DFT results

According to r2SCAN meta-GGA, Al2BPAs2 (P3m1, No. 156) (+0.5% (0001) biaxial strain) has an atomic volume of 19.3 Å3/atom.